First-principles data

Formula & Case & Theory & Remark & Vertical transition level relative to the valence band maximum of Al$_{0.25}$Ga$_{0.75}$N, q = 0 → -1 [eV] & Structural relaxation energy after vertical charging, q = 0 to q = -1 [eV] & Mass-weighted displacement ΔQ between charge states 0 and -1 [amu^½ Å] \\
\hline
near-interface V_Al, Si$_{3}$N$_{4}$ on the polar faces of Al$_{0.25}$Ga$_{0.75}$N & d = 3.2 Å from interface 1 on the Al$_{0.25}$Ga$_{0.75}$N side, metal-polar Al$_{0.25}$Ga$_{0.75}$N (0001) contacting Si$_{3}$N$_{4}$, 4×N coordination & hybrid DFT (HSE06) & one site in one model; the defect moves or rebonds away from this site; this method missed its lab check; includes rebonding & 2.14 & 0.72 & 4.3 \\